Computed values

PBEsol ΔSCF on r²SCAN+rVV10 geometries run on bare monoclinic-phase HfO2 (-111) substrate, W atom (bonded to 6 C) of intact adsorbed W(CO)6, coverage = 0.76/nm2 (remark: its lab check passed, but had no case like this; its calibration, in a metal, may not carry over; less sure for a transition metal in a compound) finished: core-level W 4f7/2 binding energy (from the vacuum level of the adsorbate-free surface, calibrated to one measured line) = 36.50 eV
r²SCAN+rVV10 run on α-cristobalite SiO2(101) with a single-silanol density of 4.9 nm⁻², reaction O-SiH(NMe2)2* + glycol → O-SiH(NMe2)(OCH2CH2OH)* + HNMe2 (co-reactant's ligand exchange; following O-H* + SiH(NMe2)3 → O-SiH(NMe2)2* + HNMe2; the grafted Si is bonded to one O of the surface), 1.63 nm² supercell (remark: this method missed its lab check on barriers) finished: activation barrier (from the adsorbed state) = 0.83 eV, transition-state energy (relative to the separated reactants) = -0.26 eV, reverse barrier (from the adsorbed products) = 1.13 eV